We ran r2SCAN+U on monoclinic Fe3O2(BO3) in P2/m, #10 and found that its Pugh ratio (K/G) is 2.81, its longitudinal speed of sound is 7.38 km s⁻¹, its transverse elastic wave velocity vt is 3.62 km s⁻¹, its average sound velocity is 4.07 km s⁻¹, its Debye temperature (ΘD) is 562 K and its minimal lattice thermal conductivity (k_min) is 1.7 W/(m K).
When CsTl(SeH)2 in I4/m is calculated with r2SCAN+rVV10 shifted to the HSE06 gap, the ordinary refractive index at 589 nm is 2.51 and the refractive index at 589 nm for light polarized along c is 2.41.
When Fe2Ni2Ir in C2/m is calculated with r2SCAN, the partial DOS of Fe 3d states at EF per eV and Fe atom is 0.54, the partial DOS of Ni 3d states at EF per eV and Ni atom is 0.46 and the partial DOS of Ir 5d states at EF per eV and Ir atom is 0.36.
When C14 PrOs2 is calculated with r2SCAN, the Fermi-level DOS including spin-orbit effects is 0.97 per eV per atom.